{"formula": "Nb5Mn5Si6", "sg": "P31m", "case": "at 4 GPa", "xc": "GGA-PBE", "relative volume variation [%]": -2.428}
{"formula": "TiTaN2", "sg": "P-6m2", "case": "at 4 GPa", "xc": "LDA", "relative volume variation [%]": -1.139}
{"formula": "SmHfSi", "sg": "I4/mmm", "case": "at 2 GPa", "xc": "GGA-PBE", "relative volume variation [%]": -2.881}
{"formula": "BaSnCO", "sg": "P3m1", "case": "at 3 GPa", "xc": "GGA-PBEsol", "relative volume variation [%]": -3.789}
{"formula": "Cu6Ir3Pt", "sg": "P-6m2", "case": "at 6 GPa", "xc": "GGA-PBEsol", "relative volume variation [%]": -2.451}
{"formula": "IrPt2NiSi2", "sg": "R-3m", "case": "at 2 GPa", "xc": "LDA", "relative volume variation [%]": -1.044}
{"formula": "CuAu-type NaBi", "case": "at 0.5 GPa", "xc": "GGA-PBEsol", "relative volume variation [%]": -1.519}
{"formula": "CuBiSbCl", "sg": "P3m1", "case": "at 0.5 GPa", "xc": "PBE+D3(BJ)", "relative volume variation [%]": -1.778}
{"formula": "Pb2MnHgO4", "sg": "P4/mmm", "case": "at 2.5 GPa", "xc": "GGA-PBE", "relative volume variation [%]": -8.347}
{"formula": "CoNiTe2", "sg": "P-3m1", "case": "at 10 GPa", "xc": "GGA-PBE", "relative volume variation [%]": -7.444}
{"formula": "HgCdSe2", "sg": "P3m1", "case": "at 2 GPa", "xc": "GGA-PBE", "relative volume variation [%]": -4.047}
{"formula": "hexagonal LaCl3", "sg": "P63/m", "case": "at 2 GPa", "xc": "r²SCAN", "relative volume variation [%]": -4.870}
{"formula": "Rb4CuPBr3", "sg": "P-6m2", "case": "at 1 GPa", "xc": "GGA-PBE", "relative volume variation [%]": -7.025}
{"formula": "BaSrZr2S6", "sg": "P-6m2", "case": "at 1 GPa", "xc": "GGA-PBEsol", "relative volume variation [%]": -1.971}
{"formula": "NiAg2In", "sg": "P3m1", "case": "at 2 GPa", "xc": "GGA-PBEsol", "relative volume variation [%]": -1.785}
{"formula": "PbHfO2S", "sg": "P4/mmm", "case": "at 12 GPa", "xc": "GGA-PBE", "relative volume variation [%]": -8.445}